Simulation summary

Q: What does r2SCAN meta-GGA give for Sc migration by the vacancy mechanism in Cu (Fm-3m) (on Cu's site, paired with a vacancy of Cu)?
A: The net Bader charge of the Sc atom in the transition state is 1.55 e, the μ(Sc) at the transition state is 0 Bohr magnetons, the V_rel (saddle point) is 6.8 Å³ and the d_min(Sc-Cu) at the TS is 2.55 Å.